First-principles data

| Compound | Space group | System | Functional | Two-signed Seebeck coefficient at 300 K [μV/K] |
|---|---|---|---|---|
| GeAs$_3$ | R$\bar{3}$m, #166 | temperature: 300, bands: hse06, doping: 20 | Boltzmann transport in two models of scattering (r2SCAN's bands fitted to HSE06's, with spin-orbit coupling) | 0.0 |
| Ac2BiO2 | Cmce | temperature: 300, bands: hse06, doping: 20 | Boltzmann transport in two models of scattering (r2SCAN's bands fitted to HSE06's, with spin-orbit coupling) | -224 |
| SrSnBi$_2$ | I$\bar{4}$2d, #122 | temperature: 300, bands: hse06, doping: 20 | Boltzmann transport in two models of scattering (r2SCAN's bands fitted to HSE06's, with spin-orbit coupling) | 0.0 |
| tetragonal indium monotelluride | I4/mcm, #140 | - | Boltzmann transport in two models of scattering (r2SCAN's bands fitted to HSE06's, with spin-orbit coupling) | 10 |
| wurtzite HgTe | P63mc | - | Boltzmann transport in two models of scattering (r2SCAN's bands fitted to HSE06's, with spin-orbit coupling) | -65 |